optB88-vdW//rev-vdW-DF2 gives the reaction HCHO* → HCO* + H* on Al-terminated Al3Ta(110) (remark: not checked against measurements) a Δ_rE for separately adsorbed species of 0.85 eV.